DFT results

- hydroxylated anatase TiO2(001) surface with a terminal OH density of 4.7 nm⁻², reaction O-H* + SiH(NMe2)3 → O-SiH(NMe2)2* + HNMe2 (first ligand exchange), 1.28 nm² cell: r²SCAN+rVV10 (remark: the saddle covers only a later part of the step) zero-point correction to the activation barrier, from the start of the path 0.04 eV, ZPE correction to the transition state energy, referenced to the separated reactants 0.11 eV
- F⁻-mediated splitting of GeH2(OH)-SnH3 (GeSn model cluster) at its Ge–Sn bond under aqueous conditions, 3 further explicit waters, etchant at 1 mol/L, direct path with no adduct: r²SCAN-D4/SMD//B3LYP-D4 (remark: this method missed its lab check) ΔG of the reactant complex vs. separated reactants (25 °C) 23.7 kJ mol⁻¹, Gibbs energy of the first transition state relative to the separated reactants (Ge-F forms, Ge-O forms and Ge-Sn breaks, 25 °C) 100.4 kJ/mol, Gibbs free energy of the second transition state (H transfer) relative to the separated reactants at 25 °C 104.5 kJ mol⁻¹
- loss of CH3CH(CH2)CH3 from Al(CH3CH(CH2)CH3)2(EtCp)* to give Al(CH3CH(CH2)CH3)(EtCp)* and CH3CH(CH2)CH3* on the Al termination of NiAl(100): r²SCAN+rVV10//rev-vdW-DF2 (remark: this method puts whole depositions too far uphill; a bond is so stretched that an adsorbate may be little more than its pieces; an adsorbate's ring lies on the surface, and has nearly left its metal) ΔrE for separately adsorbed species -0.55 eV
- intermediate in the aqueous cleavage of the B-O bond of B(OH)2-OSi(OH)3 (a cluster model of borosilicate glass) by OH⁻, no further explicit waters, etchant at 1 mol/L, associative path; at this point: adduct: ωB97M-V/SMD//B3LYP-D4 bond order (Wiberg) of the B–O linkage to the departing fragment 0.72, IAO atomic charge at the B centre 0.89 e, IAO charge on the leaving O -0.95 e